A complex of scandium substituting for magnesium and scandium substituting for magnesium in periclase (magnesium monoxide) (charge 0, spin 1, about D2h symmetry, nucleus: O with 6 Mg at 2.06 to 2.11 Å, 4.77 Å from the atom with the most spin, mean of 4 alike) was studied in DD-PBE0 on HSE06 geometries, where its isotropic ¹⁷O hyperfine coupling a equals -0.31 MHz, its axial ¹⁷O hyperfine coupling b (A∥ = a + 2b) equals -0.07 MHz, its quadrupole coupling eQVzz/h of ¹⁷O equals 0.15 MHz and its net spin on the atom (in its Voronoi cell) equals 0.000 electrons.
Li on Ga's site next to S on O's site in β-Ga2O3 (space group C2/m) (charge +1, spin 1/2, on the Ga site with 4 O at a mean 1.84 Å and the O site with 3 Ga at a mean 1.91 Å, about C1 symmetry, nucleus: O with 1 S at 1.59 Å, 1 Ga at 1.94 Å and 1 Li at 1.94 Å, 1.59 Å from the atom with the most spin) was studied in r2SCAN on HSE06 geometries (remark: this charge is never the stable one; in a test radical the isotropic part was over 25% off the all-electron value), where its isotropic ¹⁷O hyperfine coupling a equals -21.9 MHz and its axial ¹⁷O hyperfine coupling b (A∥ = a + 2b) equals -24.6 MHz.
Within r2SCAN on HSE06 geometries, Co on Ti's site in rutile TiO2 (space group P42/mnm) (charge +2, spin 3/2, about Cs symmetry, nucleus: O with 3 Ti at 1.94 to 1.97 Å, 3.31 Å from the atom with the most spin, mean of 2 alike) (remark: a lower, rearranged state exists; in a test radical the isotropic part was over 25% off the all-electron value) is found to have an isotropic ¹⁷O hyperfine coupling a of -1.41 MHz and an axial ¹⁷O hyperfine coupling b (A∥ = a + 2b) of -1.40 MHz.
Within r2SCAN on HSE06 geometries, Ge on Zr's site next to Nb on Zr's site in monoclinic ZrO2 (space group P21/c) (charge 0, spin 1/2, about C1 symmetry, nucleus: O with 1 Ge at 1.84 Å and 2 Zr at 2.12 to 2.16 Å, 1.84 Å from the atom with the most spin) (remark: this charge is never the stable one; in a test radical the isotropic part was over 25% off the all-electron value) is found to have an isotropic ¹⁷O hyperfine coupling a of -66.9 MHz and an axial ¹⁷O hyperfine coupling b (A∥ = a + 2b) of -13.2 MHz.
Within PBEsol on HSE06 geometries, F on O's site next to Y on Ge's site in alpha-quartz GeO2 (space group P3121) (charge -1, spin 1/2, about C1 symmetry, nucleus: O with 1 Ge at 1.69 Å and 1 Y at 2.09 Å, 3.38 Å from the atom with the most spin) (remark: this charge is never the stable one) is found to have an isotropic ¹⁷O hyperfine coupling a of -17.5 MHz, an axial ¹⁷O hyperfine coupling b (A∥ = a + 2b) of -1.13 MHz, a quadrupole coupling eQVzz/h of ¹⁷O of -6.22 MHz and a net spin on the atom (in its Voronoi cell) of 0.022 electrons.
Within HSE06 hybrid DFT, Al on Zr's site next to Ti on Hf's site in HfZrO4 (space group Pc) (polar orthorhombic phase, Hf and Zr in alternate (001) planes, charge 0, spin 1/2, about C1 symmetry, nucleus: O with 1 Al at 1.97 Å, 1 Hf at 2.31 Å and 1 Zr at 2.46 Å, with the most spin) (remark: a lower, rearranged state exists) is found to have an isotropic ¹⁷O hyperfine coupling a of -51.6 MHz, an axial ¹⁷O hyperfine coupling b (A∥ = a + 2b) of -126 MHz, a quadrupole coupling eQVzz/h of ¹⁷O of -13.6 MHz, a field-gradient asymmetry η of 0.28, a net spin on the atom (in its Voronoi cell) of 0.844 electrons and a net s spin on the atom (in its PAW sphere) of 0.013 electrons.
N on O's site next to interstitial H in θ-Al2O3 (space group C2/m) (charge -1, spin 1/2, on the O site with 3 Al at a mean 1.83 Å, about Cs symmetry, nucleus: O with 3 Al at 1.78 Å, 2.93 Å from the atom with the most spin) was studied in r2SCAN on HSE06 geometries (remark: this charge is never the stable one; in a test radical the isotropic part was over 25% off the all-electron value), where its isotropic ¹⁷O hyperfine coupling a equals -126 MHz and its axial ¹⁷O hyperfine coupling b (A∥ = a + 2b) equals -8.91 MHz.
Y on Hf's site next to interstitial H in monoclinic HfO2 (space group P21/c) (charge +1, spin 1/2, about C1 symmetry, nucleus: O with 2 Hf at 2.14 to 2.17 Å and 1 Y at 2.39 Å, with the most spin) was studied in r2SCAN on HSE06 geometries (remark: in a test radical the isotropic part was over 25% off the all-electron value), where its isotropic ¹⁷O hyperfine coupling a equals -77.5 MHz and its axial ¹⁷O hyperfine coupling b (A∥ = a + 2b) equals -99.0 MHz.
Within r2SCAN on HSE06 geometries, a complex of hafnium substituting for silicon and the oxygen self-interstitial in alpha-quartz silicon(IV) oxide (charge +2, spin 1, about C1 symmetry, nucleus: O with 2 Si at 1.57 to 1.64 Å, 3.14 Å from the atom with the most spin) (remark: in a test radical the isotropic part was over 25% off the all-electron value) is found to have an isotropic ¹⁷O hyperfine coupling a of -3.18 MHz and an axial ¹⁷O hyperfine coupling b (A∥ = a + 2b) of -1.17 MHz.
Tin substituting for hafnium in zircon-type hafnium(IV) silicate (charge +1, spin 1/2, about C1 symmetry, nucleus: O with 1 Si at 1.61 Å, 1 Sn at 2.22 Å and 1 Hf at 2.26 Å, 2.52 Å from the atom with the most spin) was studied in PBEsol on HSE06 geometries, where its isotropic ¹⁷O hyperfine coupling a equals -1.83 MHz, its axial ¹⁷O hyperfine coupling b (A∥ = a + 2b) equals -7.55 MHz, its quadrupole coupling eQVzz/h of ¹⁷O equals 4.23 MHz and its net spin on the atom (in its Voronoi cell) equals 0.046 electrons.
A complex of calcium substituting for yttrium and an interstitial hydrogen atom in bixbyite yttrium(III) oxide (charge -1, spin 1/2, on the Y site with 6 O at a mean 2.28 Å, about C1 symmetry, nucleus: O with 1 H at 2.09 Å, 3 Y at 2.24 to 2.32 Å and 1 Ca at 2.38 Å, 2.09 Å from the atom with the most spin) was studied in DD-PBE0 on HSE06 geometries (remark: this charge is never the stable one), where its isotropic ¹⁷O hyperfine coupling a equals -48.9 MHz, its axial ¹⁷O hyperfine coupling b (A∥ = a + 2b) equals -33.2 MHz, its quadrupole coupling eQVzz/h of ¹⁷O equals -3.19 MHz and its net spin on the atom (in its Voronoi cell) equals 0.202 electrons.
Zinc substituting for lanthanum in A-type lanthanum(III) oxide (charge 0, spin 1/2, about Cs symmetry, nucleus: O with 5 La at 2.70 to 2.80 Å and 3 O at 2.97 to 3.11 Å, with the most spin) was studied in DD-PBE0 on HSE06 geometries (remark: a lower, rearranged state exists), where its isotropic ¹⁷O hyperfine coupling a equals -38.2 MHz, its axial ¹⁷O hyperfine coupling b (A∥ = a + 2b) equals -125 MHz, its quadrupole coupling eQVzz/h of ¹⁷O equals -15.8 MHz and its net spin on the atom (in its Voronoi cell) equals 0.881 electrons.